Simulation summary

At the ωB97M-V//ωB97X-D3(BJ) level, gaseous W(N2) (name: (dinitrogen)tungsten) (remark: a ground state's spin is unsure) shows a proportion of W 6s character in the vertically ionised molecular orbital of 88 %, a proportion of W 5d character in the vertically ionised molecular orbital of 6 %, a weight of the vertical-ionisation hole orbital outside the span of the occupied free-atom shells of 5 % and an rms radius of the hole orbital for vertical ionization of 1.9 Å.
At the ωB97M-V//ωB97X-D3(BJ) level, gaseous WOF (name: fluorooxotungsten) shows a proportion of W 6s character in the vertically ionised molecular orbital of 52 %, a proportion of W 5d character in the vertically ionised molecular orbital of 32 %, a proportion of O 2p character in the vertically ionised molecular orbital of 9 %, a weight of the vertical-ionisation hole orbital outside the span of the occupied free-atom shells of 5 % and an rms radius of the hole orbital for vertical ionization of 1.6 Å.
At the ωB97M-V//ωB97X-D3(BJ) level, gaseous W(NtBu)2 (name: bis(tert-butylimido)tungsten) (remark: spin-contaminated) shows a proportion of W 6s character in the vertically ionised molecular orbital of 48 %, a proportion of W 5d character in the vertically ionised molecular orbital of 45 % and an rms radius of the hole orbital for vertical ionization of 1.6 Å.